Relaxed structures from a DFT study of a Si vacancy near the interface of HfO2/SiO2 on Si0.75Ge0.25(001) strained to Si

They can include metastable forms and reference structures, such as a clean host or a free molecule. Learned potentials proposed many of the starting structures, and made any amorphous part.

A periodic cell (Ge22H4Hf33O130Si99, charge -1, net moment 1 μB), relaxed in r2SCAN:
288
Lattice="10.8885 0 0 0 10.8885 0 1.0626 -0.3853 38.1647" pbc="T T T"
O 2.884 2.719 0.036
O 8.348 8.201 0.133
Si 4.074 3.833 0.205
Si 9.531 9.318 0.249
Si 1.602 1.756 0.345
Si 2.064 7.1 0.29
Si 4.12 9.418 0.294
Si 7.242 7.045 0.415
Si 9.152 3.62 0.499
Si 7.59 1.804 0.58
Ge 2.838 0.055 1.543
Si 0.278 8.139 1.512
Si 5.693 2.762 1.608
Si 3.148 5.521 1.565
Ge 0.099 2.865 1.75
Ge 8.302 5.43 1.746
Ge 5.652 8.23 1.668
Si 8.69 0.114 1.828
Si 4.262 1.407 2.93
Ge 1.582 4.353 2.935
Si 4.477 6.68 3.042
Si 9.803 6.826 2.973
Si 1.644 9.424 2.96
Si 6.924 4.089 3.119
Ge 7.056 9.68 3.054
Si 9.994 1.499 3.406
Si 3.004 7.992 4.229
Ge 2.837 2.784 4.281
Si 5.492 0.043 4.404
Si 0.171 5.54 4.447
Ge 8.466 8.219 4.409
Si 8.307 2.753 4.45
Si 5.676 5.404 4.551
Si 0.898 1.612 5.124
Si 1.274 10.264 5.149
Si 3.923 9.581 5.645
Si 6.922 1.348 5.751
Si 4.211 4.037 5.791
Si 9.598 4.212 5.797
Si 1.568 6.863 5.755
Si 6.944 6.936 5.825
Si 9.943 9.523 5.813
Ge 8.382 -0.015 7.076
Si 10.96 2.759 7.072
Ge 2.882 5.457 7.141
Si 5.445 8.307 7.112
Ge 5.458 2.565 7.184
Si 8.278 5.562 7.205
Ge 0.284 8.168 7.311
Ge 1.787 9.85 8.444
Si 4.007 1.116 8.498
Si 9.686 1.373 8.502
Si 1.5 4.053 8.48
Ge 6.883 4.082 8.496
Si 4.252 6.836 8.53
Si 6.945 9.542 8.486
Si 9.696 6.794 8.615
Si 2.895 2.724 9.835
Si 5.604 0.027 9.87
Si 11.026 0.003 9.858
Ge 8.29 2.701 9.912
Si 11.053 5.397 9.918
Si 5.568 5.465 9.916
Ge 2.901 8.226 9.914
Si 8.299 8.191 9.904
Si 1.483 1.403 11.123
Si 6.921 1.338 11.345
Si 4.23 4.095 11.298
Si 9.651 4.09 11.262
Si 1.506 6.815 11.27
Si 6.934 6.823 11.253
Si 4.353 9.535 11.271
Si 9.645 9.563 11.296
Ge 2.913 0.096 12.466
Ge 11 2.653 12.548
Si 11.033 8.182 12.633
Si 5.594 2.732 12.719
Si 2.919 5.534 12.655
Ge 8.288 5.472 12.656
Ge 5.645 8.17 12.741
Si 8.277 -0.019 12.753
Si 1.593 9.588 13.841
Ge 1.51 4.086 13.867
Si 4.23 1.327 14.041
Si 9.689 6.853 14.045
Si 9.703 1.309 14.051
Si 6.931 4.097 14.119
Si 4.184 6.889 14.165
Ge 6.992 9.524 14.326
Si 2.589 2.5 15.202
Si 10.858 5.217 15.209
Si 0.496 0.172 15.271
Si 8.655 2.971 15.294
Si 3.207 8.757 15.319
Si 5.799 5.746 15.424
Si 4.999 10.411 15.366
Si 8.203 7.831 15.604
O 1.512 1.379 15.724
O 9.755 4.108 15.788
O 7.012 6.748 15.878
H 0.718 5.83 16.328
O 8.116 2.211 16.648
O 3.032 3.283 16.563
O 11.148 10.247 16.693
H 5.224 -0.051 16.781
O 2.432 8.643 16.805
O 5.107 5.372 16.863
O 8.853 8.053 17.116
Si 1.236 9.359 17.653
Si 2.565 3.368 18.102
O 6.437 3.519 18.119
Si 7.834 2.702 18.156
O 1.04 3.962 18.226
O 10 5.9 18.181
Si 5.284 4.639 18.276
Si 9.751 7.493 18.348
O 11.179 8.251 18.369
O 2.655 1.895 18.745
O 9.202 3.451 18.654
O 3.791 4.212 18.786
Si 10.477 4.474 18.799
O 1.923 10.253 18.825
O 7.47 1.461 19.107
O 5.908 5.576 19.453
Si 2.036 0.741 19.668
O 8.983 7.739 19.795
O 11.424 1.26 20.05
O 6.651 10.056 20.148
Si 7.518 0.532 20.41
O 10.711 4.704 20.378
O 9.106 0.228 20.638
O 2.897 0.554 21.025
Si 6.37 5.173 20.954
Si 10.375 1.013 21.225
O 7.816 4.518 21.232
Si 9.182 7.976 21.387
Hf 5.988 8.777 21.468
O 5.273 4.139 21.596
O 6.37 6.64 21.675
O 7.045 1.211 21.794
O 3.241 5.74 21.831
O 10.351 8.932 21.769
Hf 9.704 4.446 21.982
O 10.019 2.398 22.072
O 4.139 8.213 22.059
O 9.308 6.561 22.238
O 7.841 8.552 22.221
O 2.839 3.125 22.326
O 1.539 7.677 22.324
Si 3.879 4.346 22.352
O 11.043 0.264 22.503
Si 3.003 7.165 22.541
O 5.387 10.254 22.735
Hf 3.13 1.013 22.929
O 11.28 4.793 23.309
Hf 0.684 9.217 23.295
Hf 7.571 6.614 23.494
O 2.578 9.938 23.453
Hf 6.568 0.834 23.684
O 4.885 1.93 23.738
O 1.586 1.795 23.898
O 3.833 4.578 24.012
O 6.461 4.984 23.985
Hf 10.429 1.523 24.123
O 8.85 4.846 24.117
O 8.401 1.959 24.168
O 3.337 7.185 24.216
O 5.871 7.591 24.212
Hf 1.837 3.809 24.335
Hf 4.433 9.175 24.289
O 11.454 7.81 24.832
Hf 10.422 6.013 24.896
O 8.722 7.431 24.949
O 10.633 10.585 24.902
O 6.219 10.129 25.048
O 3.713 0.308 25.228
Hf 7.495 3.586 25.178
Hf 5.033 5.899 25.152
O 10.995 3.052 25.425
O 1.373 5.46 25.629
O 6.57 1.653 25.698
Hf 4.531 2.173 25.874
O 2.71 2.992 26.062
O 5.58 3.987 26.097
Hf 2.151 7.295 26.179
O 3.712 8.749 26.196
O 6.698 6.249 26.49
O 3.754 5.999 26.676
O 8.603 9.75 26.684
O 9.784 5.977 26.773
Hf 6.818 -0.262 26.912
Hf 8.298 7.565 26.945
O 1.457 0.755 27.017
O 1.28 9.1 27.038
Hf 10.522 10.401 26.959
O 7.992 3.736 27.07
Hf 3.02 10.45 27.074
O 9.926 1.433 27.201
Hf 0.941 2.695 27.326
O 4.691 0.874 27.514
O 6.493 8.801 27.717
Hf 6.512 4.897 28.063
O 1.946 6.884 28.24
O 9.972 7.925 28.185
O 7.268 1.118 28.343
O 10.389 3.897 28.365
Hf 8.878 2.477 28.546
O 2.243 3.771 28.485
O 4.908 3.658 28.629
Hf 3.383 5.453 28.666
O 8.021 6.16 28.719
Hf 9.954 5.836 28.922
O 5.229 6.376 29.015
O 2.769 9.706 29.04
O 10.619 10.314 29.04
Hf 0.831 8.49 29.15
Hf 5.604 1.863 29.366
O 0.923 1.851 29.513
O 7.305 3.452 29.571
Hf 5.783 8.316 29.558
O 5.42 10.471 29.82
O 3.733 1.491 30.053
O 11.068 6.914 30.278
O 9.276 1.854 30.438
Hf 2.359 2.949 30.369
O 2.91 5.085 30.549
O 7.402 8.225 30.537
Hf 3.618 10.348 30.687
Hf 10.901 0.468 30.754
O 9.546 4.639 30.905
O 4.414 8.456 31.045
O 0.907 9.338 31.055
O 5.864 2.466 31.398
Hf 7.937 3.215 31.573
O 1.947 0.834 31.757
O 1.062 3.663 31.827
Si 10.582 4.48 32.129
Si 7.725 8.393 32.114
O 3.519 3.354 32.24
O 7.077 4.901 32.239
Hf 11.175 7.851 32.329
O 9.893 0.08 32.45
O 2.405 7.183 32.414
O 9.181 7.817 32.371
O 7.481 9.931 32.524
Hf 2.523 5.156 32.636
Si 4.844 2.558 32.675
O 7.819 1.682 32.808
O 11.242 5.792 32.787
O 6.503 7.568 32.901
O 3.197 9.805 32.85
O 4.263 1.068 33.014
Si 8.43 0.231 33.123
Si 2.742 0.444 33.149
O 4.736 5.916 33.114
Hf 4.064 7.927 33.119
O 9.759 3.567 33.228
Si 6.388 5.918 33.256
O 5.478 3.245 34.006
O 11.209 8.728 34.101
O 1.924 0.76 34.465
O 2.441 5.19 34.589
O 8.318 0.054 34.746
O 7.212 5.84 34.659
Si 9.997 3.428 34.899
O 3.419 7.603 34.964
O 11.533 2.882 35.2
O 8.816 2.495 35.45
O 9.654 4.919 35.41
O 9.28 7.484 35.397
O 3.517 2.489 35.461
Si 5.15 2.74 35.543
Si 1.971 1.942 35.592
Si 8.513 6.073 35.625
Si 2.445 6.446 35.61
Si 10.773 8.162 35.55
O 6.248 1.524 35.72
Si 7.867 1.209 35.791
O 11.83 6.984 35.883
O 5.469 3.769 36.76
O 10.849 9.236 36.794
O 1.857 1.266 37.052
O 2.872 5.885 37.066
O 7.904 6.019 37.122
O 8.239 0.741 37.284
H 10.673 3.64 37.32
H 5.871 9.592 37.262
O 4.08 7.94 37.933

A periodic cell (Ge22H4Hf33O130Si99), relaxed in r2SCAN:
288
Lattice="10.8885 0 0 0 10.8885 0 1.0626 -0.3853 38.1647" pbc="T T T"
O 2.842 2.764 0.081
O 8.31 8.127 0.118
Si 4.048 3.862 0.22
Si 9.472 9.265 0.195
Si 1.593 1.748 0.331
Si 2.002 7.042 0.292
Si 4.085 9.369 0.288
Si 7.212 6.969 0.402
Si 7.512 1.798 0.482
Si 9.152 3.573 0.487
Ge 2.833 0.049 1.532
Si 0.24 8.124 1.48
Si 8.516 0.047 1.639
Si 5.691 2.783 1.593
Ge 5.603 8.159 1.649
Ge 8.31 5.383 1.747
Si 3.068 5.492 1.65
Ge 0.066 2.762 1.78
Si 4.311 1.384 2.905
Si 1.508 9.504 2.936
Ge 1.548 4.217 3.018
Si 9.819 6.784 2.966
Ge 7.037 9.595 2.982
Si 6.918 4.087 3.143
Si 4.345 6.781 3.116
Si 9.758 1.302 3.184
Si 2.916 8.207 4.34
Si 5.593 0.03 4.358
Ge 2.931 2.702 4.352
Ge 8.431 8.157 4.381
Si 0.277 10.839 4.446
Si 8.328 2.705 4.462
Si 5.643 5.444 4.543
Si 0.206 5.523 4.474
Si 4.127 9.687 5.716
Si 1.756 1.183 5.778
Si 6.932 1.343 5.773
Si 4.241 4.057 5.805
Si 9.765 4.065 5.789
Si 1.591 6.897 5.773
Si 7.013 6.852 5.821
Si 9.788 9.536 5.793
Ge 8.36 0.003 7.138
Si 0.32 2.63 7.139
Si 5.562 8.293 7.137
Ge 5.432 2.536 7.195
Ge 2.909 5.481 7.162
Si 8.41 5.475 7.194
Ge 0.38 8.345 7.22
Si 9.764 1.365 8.517
Ge 6.928 4.047 8.52
Si 1.55 4.089 8.542
Si 4.315 6.844 8.532
Si 9.8 6.884 8.568
Si 6.985 9.546 8.551
Ge 1.938 9.946 8.572
Si 3.986 1.098 8.654
Si 5.647 0.003 9.946
Si 11.083 0.037 9.925
Ge 8.359 2.696 9.932
Si 2.92 2.778 9.932
Si 5.63 5.47 9.928
Si 11.097 5.463 9.923
Si 8.369 8.196 9.922
Ge 2.998 8.221 9.964
Si 1.518 1.441 11.199
Si 4.309 4.118 11.348
Si 9.691 4.135 11.263
Si 1.555 6.836 11.299
Si 6.993 6.832 11.269
Si 4.4 9.539 11.35
Si 9.708 9.555 11.331
Si 6.98 1.352 11.376
Ge 2.953 0.115 12.519
Ge 11.023 2.703 12.586
Ge 8.329 5.481 12.687
Si 2.974 5.554 12.681
Si 11.088 8.187 12.676
Si 8.329 -0.018 12.777
Si 5.657 2.741 12.761
Ge 5.71 8.169 12.781
Ge 1.557 4.116 13.893
Si 1.637 9.598 13.878
Si 4.282 1.341 14.082
Si 9.74 1.328 14.069
Si 9.732 6.856 14.076
Si 6.981 4.111 14.16
Si 4.231 6.905 14.192
Ge 7.043 9.533 14.357
Si 2.63 2.519 15.227
Si 10.906 5.231 15.25
Si 0.533 0.183 15.295
Si 8.699 2.976 15.333
Si 3.251 8.771 15.355
Si 5.052 10.422 15.401
Si 5.832 5.758 15.456
Si 8.246 7.838 15.632
O 1.549 1.394 15.723
O 9.811 4.107 15.806
O 7.05 6.759 15.893
H 0.767 5.848 16.363
O 3.05 3.309 16.581
O 8.16 2.205 16.671
O 11.184 10.257 16.708
H 5.293 -0.043 16.812
O 2.466 8.653 16.826
O 5.113 5.403 16.877
O 8.893 8.072 17.129
Si 1.266 9.366 17.68
Si 2.583 3.38 18.127
O 6.465 3.549 18.071
Si 7.85 2.716 18.174
O 1.058 3.974 18.239
O 10.023 5.907 18.176
Si 5.304 4.653 18.286
Si 9.779 7.497 18.369
O 11.21 8.252 18.38
O 2.676 1.9 18.746
O 9.22 3.463 18.666
O 3.815 4.221 18.799
Si 10.495 4.486 18.819
O 1.952 10.264 18.839
O 7.445 1.493 19.126
O 5.935 5.583 19.456
Si 2.058 0.755 19.686
O 8.997 7.74 19.798
O 11.445 1.275 20.052
O 6.659 10.065 20.143
Si 7.525 0.54 20.415
O 10.725 4.729 20.39
O 9.121 0.249 20.602
O 2.921 0.565 21.035
Si 6.379 5.186 20.966
Si 10.382 1.027 21.218
O 7.823 4.526 21.233
Si 9.187 7.987 21.393
Hf 5.991 8.794 21.474
O 5.277 4.151 21.594
O 6.377 6.656 21.674
O 7.067 1.206 21.806
O 3.242 5.749 21.823
O 10.358 8.948 21.754
Hf 9.707 4.457 21.993
O 4.14 8.221 22.043
O 10.021 2.41 22.063
O 9.312 6.574 22.243
O 7.847 8.568 22.221
O 2.845 3.132 22.324
Si 3.881 4.356 22.35
O 1.541 7.688 22.312
O 11.039 0.274 22.497
Si 3.004 7.176 22.53
O 5.382 10.271 22.736
Hf 3.141 1.024 22.946
O 11.284 4.805 23.307
Hf 0.686 9.226 23.288
O 2.578 9.946 23.45
Hf 7.573 6.63 23.497
Hf 6.571 0.841 23.695
O 4.894 1.948 23.743
O 1.584 1.804 23.894
O 3.832 4.591 24.008
O 6.462 4.999 23.977
Hf 10.427 1.53 24.119
O 8.851 4.855 24.111
O 8.4 1.972 24.166
O 3.337 7.197 24.206
O 5.871 7.606 24.203
Hf 1.838 3.818 24.332
Hf 4.43 9.185 24.287
O 11.455 7.818 24.821
Hf 10.422 6.022 24.894
O 8.723 7.443 24.949
O 10.627 10.591 24.893
O 6.214 10.136 25.049
Hf 5.031 5.912 25.142
O 3.71 0.324 25.218
Hf 7.494 3.596 25.171
O 10.991 3.063 25.417
O 1.372 5.469 25.627
O 6.572 1.66 25.705
Hf 4.533 2.186 25.881
O 2.709 3 26.058
O 5.579 4 26.088
Hf 2.148 7.305 26.169
O 3.708 8.761 26.19
O 6.693 6.258 26.481
O 3.751 6.011 26.666
O 8.595 9.756 26.682
O 9.781 5.981 26.768
Hf 6.811 -0.259 26.915
Hf 8.29 7.573 26.944
Hf 10.514 10.407 26.948
O 1.448 0.762 27.006
O 1.272 9.106 27.028
O 7.988 3.743 27.064
Hf 3.012 10.461 27.064
O 9.916 1.439 27.19
Hf 0.93 2.702 27.314
O 4.683 0.876 27.511
O 6.486 8.802 27.714
Hf 6.501 4.901 28.049
O 1.936 6.89 28.229
O 9.964 7.93 28.18
O 7.258 1.118 28.349
O 10.382 3.899 28.359
Hf 8.868 2.481 28.535
O 2.232 3.776 28.476
O 4.896 3.652 28.609
Hf 3.37 5.457 28.65
O 8.014 6.157 28.706
Hf 9.946 5.839 28.909
O 5.215 6.373 29.004
O 2.762 9.706 29.026
O 10.611 10.32 29.031
Hf 0.825 8.497 29.135
Hf 5.589 1.864 29.36
O 0.916 1.851 29.504
Hf 5.756 8.312 29.545
O 7.29 3.454 29.559
O 5.401 10.468 29.817
O 3.72 1.49 30.053
O 11.06 6.921 30.271
O 9.269 1.866 30.429
Hf 2.348 2.953 30.355
O 2.898 5.096 30.537
O 7.372 8.186 30.523
Hf 10.89 0.475 30.742
Hf 3.598 10.346 30.678
O 9.527 4.652 30.889
O 4.393 8.453 31.045
O 0.909 9.345 31.044
O 5.84 2.489 31.393
Hf 7.918 3.227 31.55
O 1.936 0.84 31.759
O 1.044 3.672 31.805
Si 10.564 4.487 32.107
Si 7.699 8.386 32.092
O 3.49 3.362 32.227
O 7.063 4.913 32.226
Hf 11.153 7.851 32.297
O 9.87 0.076 32.432
O 2.381 7.195 32.415
O 9.16 7.826 32.359
O 7.45 9.935 32.462
Hf 2.501 5.167 32.613
Si 4.821 2.583 32.668
O 7.793 1.688 32.781
O 11.221 5.795 32.777
O 6.488 7.574 32.909
O 3.201 9.819 32.857
O 4.251 1.099 33.038
Si 8.395 0.228 33.074
Si 2.737 0.458 33.147
O 4.712 5.925 33.093
Hf 4.042 7.933 33.116
O 9.742 3.567 33.203
Si 6.362 5.92 33.242
O 5.43 3.303 34
O 11.188 8.702 34.087
O 1.915 0.762 34.467
O 2.424 5.171 34.574
O 8.248 0.045 34.697
O 7.172 5.821 34.656
Si 9.965 3.416 34.865
O 3.404 7.584 34.972
O 11.493 2.868 35.201
O 8.773 2.489 35.406
O 9.628 4.896 35.406
O 9.248 7.45 35.392
O 3.475 2.526 35.478
Si 5.102 2.782 35.527
Si 10.747 8.118 35.517
Si 1.942 1.949 35.583
Si 8.478 6.04 35.61
Si 2.428 6.421 35.597
Si 7.793 1.22 35.707
O 6.181 1.549 35.665
O 11.81 6.955 35.882
O 5.433 3.781 36.776
O 10.804 9.197 36.763
O 1.841 1.272 37.051
O 2.843 5.842 37.062
O 7.871 5.955 37.114
O 8.124 0.755 37.209
H 5.816 9.54 37.246
H 10.713 3.638 37.338
O 4.039 7.88 37.977

A periodic cell (Ge22H4Hf33O130Si99), relaxed in r2SCAN:
288
Lattice="10.8885 0 0 0 10.8885 0 1.0626 -0.3853 38.1647" pbc="T T T"
O 2.875 2.719 0.059
Si 4.069 3.83 0.196
O 8.339 8.202 0.151
Si 9.525 9.315 0.237
Si 1.59 1.757 0.338
Si 2.064 7.092 0.27
Si 4.122 9.415 0.284
Si 7.237 7.038 0.404
Si 9.146 3.62 0.488
Si 7.585 1.801 0.566
Ge 2.837 0.056 1.527
Si 0.271 8.126 1.49
Si 5.689 2.757 1.599
Si 3.145 5.519 1.555
Ge 0.086 2.867 1.746
Ge 8.294 5.425 1.743
Ge 5.648 8.22 1.662
Si 8.68 0.112 1.823
Si 4.257 1.403 2.92
Ge 1.572 4.359 2.924
Si 1.649 9.405 2.922
Si 4.479 6.666 3.034
Si 9.799 6.822 2.961
Ge 7.047 9.672 3.05
Si 6.915 4.083 3.112
Si 9.973 1.505 3.4
Si 3.003 7.977 4.204
Ge 2.829 2.787 4.261
Si 5.474 0.035 4.402
Si 0.162 5.544 4.446
Ge 8.46 8.207 4.402
Si 8.289 2.754 4.455
Si 5.672 5.391 4.551
Si 0.885 1.626 5.104
Si 1.227 10.279 5.072
Si 3.909 9.551 5.633
Si 6.908 1.329 5.747
Si 1.585 6.86 5.74
Si 4.193 4.027 5.782
Si 9.59 4.214 5.791
Si 6.943 6.923 5.819
Si 9.934 9.539 5.788
Ge 8.38 -0.015 7.076
Si 10.957 2.764 7.063
Ge 2.883 5.456 7.143
Si 5.449 8.297 7.103
Ge 5.413 2.525 7.167
Si 8.281 5.563 7.206
Ge 0.346 8.228 7.273
Si 9.69 1.378 8.493
Si 1.497 4.055 8.474
Ge 6.872 4.054 8.504
Si 4.272 6.822 8.525
Si 6.95 9.531 8.479
Si 3.966 1.088 8.599
Si 9.733 6.829 8.605
Ge 1.864 9.879 8.553
Si 5.617 -0.007 9.895
Si 11.042 0.05 9.877
Si 2.872 2.75 9.873
Ge 8.299 2.695 9.917
Si 11.059 5.408 9.911
Si 5.583 5.459 9.923
Si 8.314 8.194 9.902
Ge 2.963 8.207 9.952
Si 1.482 1.428 11.169
Si 4.246 4.104 11.315
Si 9.651 4.105 11.26
Si 1.505 6.818 11.272
Si 6.95 6.823 11.257
Si 4.378 9.528 11.321
Si 9.661 9.563 11.293
Si 6.923 1.346 11.35
Ge 2.922 0.103 12.485
Ge 10.991 2.678 12.572
Si 11.041 8.188 12.639
Si 5.602 2.735 12.733
Si 2.929 5.545 12.66
Ge 8.294 5.474 12.667
Si 8.285 -0.016 12.751
Ge 5.672 8.159 12.768
Si 1.602 9.589 13.847
Ge 1.516 4.105 13.875
Si 4.238 1.332 14.057
Si 9.7 1.314 14.055
Si 6.938 4.102 14.132
Si 9.695 6.857 14.051
Si 4.192 6.891 14.177
Ge 7.01 9.527 14.337
Si 2.594 2.511 15.211
Si 10.865 5.227 15.225
Si 0.498 0.172 15.274
Si 8.657 2.971 15.31
Si 3.215 8.761 15.329
Si 5.801 5.747 15.44
Si 5.014 10.414 15.374
Si 8.215 7.833 15.617
O 1.509 1.387 15.703
O 9.761 4.111 15.778
O 7.017 6.755 15.868
H 0.723 5.842 16.341
O 3.024 3.296 16.565
O 8.123 2.206 16.653
O 11.155 10.247 16.688
H 5.249 -0.047 16.785
O 2.435 8.647 16.803
O 5.104 5.384 16.87
O 8.863 8.056 17.117
Si 1.24 9.362 17.662
Si 2.561 3.372 18.113
O 6.437 3.524 18.089
Si 7.831 2.704 18.165
O 1.037 3.967 18.223
O 10.002 5.901 18.172
Si 5.286 4.641 18.284
Si 9.755 7.491 18.36
O 11.185 8.249 18.363
O 9.201 3.456 18.648
O 2.653 1.894 18.736
O 3.792 4.214 18.785
Si 10.475 4.478 18.81
O 1.93 10.26 18.82
O 7.453 1.468 19.112
O 5.918 5.572 19.453
Si 2.04 0.746 19.676
O 8.983 7.739 19.794
O 11.427 1.262 20.048
O 6.649 10.055 20.145
Si 7.516 0.53 20.413
O 10.71 4.711 20.382
O 9.108 0.234 20.619
O 2.905 0.556 21.024
Si 6.375 5.175 20.961
Si 10.373 1.015 21.223
O 7.819 4.515 21.226
Si 9.182 7.979 21.39
Hf 5.987 8.782 21.476
O 5.274 4.141 21.594
O 6.376 6.645 21.673
O 7.051 1.207 21.798
O 3.242 5.74 21.828
O 10.357 8.934 21.755
Hf 9.702 4.447 21.992
O 4.138 8.212 22.049
O 10.017 2.4 22.066
O 9.306 6.564 22.236
O 7.845 8.56 22.222
O 2.843 3.124 22.324
O 1.54 7.677 22.319
Si 3.88 4.347 22.353
O 11.036 0.264 22.5
Si 3.004 7.166 22.538
O 5.38 10.261 22.737
Hf 3.135 1.014 22.936
O 11.282 4.796 23.307
Hf 0.684 9.216 23.292
O 2.576 9.939 23.449
Hf 7.572 6.62 23.498
Hf 6.569 0.835 23.69
O 4.888 1.935 23.741
O 1.585 1.795 23.894
O 3.833 4.58 24.011
O 6.462 4.989 23.982
Hf 10.428 1.522 24.123
O 8.851 4.847 24.112
O 8.401 1.962 24.166
O 3.338 7.188 24.212
O 5.871 7.597 24.207
Hf 1.837 3.809 24.334
Hf 4.43 9.178 24.291
O 11.455 7.809 24.828
Hf 10.423 6.013 24.898
O 8.725 7.434 24.95
O 10.633 10.585 24.899
O 6.217 10.13 25.049
Hf 5.032 5.902 25.149
O 3.711 0.311 25.223
Hf 7.495 3.587 25.177
O 10.994 3.054 25.421
O 1.374 5.46 25.629
O 6.572 1.654 25.701
Hf 4.532 2.176 25.877
O 2.709 2.992 26.06
O 5.58 3.99 26.093
Hf 2.151 7.296 26.177
O 3.711 8.75 26.195
O 6.698 6.249 26.487
O 3.754 6.001 26.674
O 8.602 9.75 26.683
O 9.783 5.974 26.773
Hf 6.818 -0.264 26.913
Hf 8.297 7.566 26.946
O 1.455 0.756 27.015
O 1.278 9.099 27.035
Hf 10.521 10.402 26.955
O 7.991 3.736 27.07
Hf 3.017 10.452 27.072
O 9.923 1.434 27.198
Hf 0.937 2.696 27.321
O 4.688 0.873 27.513
O 6.495 8.796 27.716
Hf 6.509 4.897 28.059
O 1.942 6.882 28.238
O 9.97 7.922 28.185
O 7.266 1.115 28.345
O 10.387 3.895 28.366
Hf 8.876 2.476 28.543
O 2.241 3.769 28.484
O 4.905 3.653 28.622
Hf 3.38 5.451 28.661
O 8.018 6.157 28.718
Hf 9.951 5.835 28.919
O 5.226 6.372 29.014
O 2.765 9.704 29.035
O 10.616 10.312 29.037
Hf 0.829 8.489 29.145
Hf 5.6 1.861 29.361
O 0.919 1.849 29.514
O 7.3 3.448 29.569
Hf 5.782 8.311 29.554
O 5.414 10.464 29.815
O 3.731 1.487 30.056
O 11.064 6.914 30.281
O 9.27 1.851 30.438
Hf 2.357 2.945 30.365
O 2.908 5.083 30.547
O 7.401 8.221 30.537
Hf 10.897 0.466 30.75
Hf 3.613 10.343 30.681
O 9.54 4.635 30.907
O 4.412 8.451 31.045
O 0.908 9.337 31.053
O 5.862 2.46 31.398
Hf 7.932 3.21 31.566
O 1.944 0.833 31.759
O 1.06 3.662 31.825
Si 10.579 4.478 32.127
Si 7.72 8.392 32.112
O 3.516 3.352 32.24
O 7.075 4.896 32.242
Hf 11.169 7.847 32.316
O 9.89 0.075 32.449
O 2.4 7.181 32.412
O 9.176 7.818 32.38
O 7.473 9.93 32.524
Hf 2.519 5.155 32.626
Si 4.84 2.555 32.671
O 7.818 1.683 32.816
O 11.237 5.791 32.787
O 6.499 7.566 32.902
O 3.197 9.803 32.852
O 4.26 1.071 33.027
Si 8.427 0.228 33.117
Si 2.74 0.442 33.147
O 4.732 5.913 33.115
Hf 4.061 7.925 33.109
O 9.761 3.563 33.23
Si 6.383 5.916 33.252
O 5.473 3.243 34.006
O 11.214 8.718 34.101
O 1.923 0.755 34.468
O 2.43 5.184 34.586
O 8.317 0.049 34.745
O 7.207 5.838 34.66
Si 9.995 3.425 34.893
O 3.417 7.601 34.964
O 11.529 2.879 35.212
O 9.652 4.913 35.417
O 9.28 7.479 35.409
O 3.515 2.485 35.48
O 8.818 2.493 35.462
Si 5.147 2.735 35.535
Si 10.775 8.154 35.543
Si 1.967 1.94 35.587
Si 8.511 6.067 35.616
Si 2.443 6.443 35.597
O 6.247 1.522 35.727
Si 7.866 1.206 35.781
O 11.833 6.986 35.905
O 5.464 3.762 36.761
O 10.839 9.235 36.793
O 1.847 1.266 37.055
O 2.879 5.875 37.057
O 7.902 6.011 37.121
O 8.232 0.733 37.282
H 10.683 3.656 37.322
H 5.883 9.587 37.259
O 4.076 7.941 37.935
